First-principles data

Q: What does DFT (r2SCAN) give for a carbon–silicon defect pair (C_{O}–Si_{Hf}) in hafnium zirconate [Pc, No. 7] (C1-symmetry defect of charge -2 at a 4-fold coordinated oxygen site, polar orthorhombic structure with alternating (001) layers of hafnium and zirconium) (remark: the structure may be metastable in r2SCAN)?
A: The mean Si–O distance (defect Si to 3 O neighbours) is 1.692 angstrom, the C–Si bond length at the defect is 1.817 angstrom and the net spin magnetic moment is 0 μB.

Task: estimate the RPBE at r2SCAN's lattice result for a silicon–zirconium defect pair (Si_{Hf}–Zr_{Hf}) in hafnium dioxide [Pca2_1, No. 29] (charge state -1, C1 symmetry).
Answer: mean Si–O distance (defect Si to 3 O neighbours) 1.723 angstrom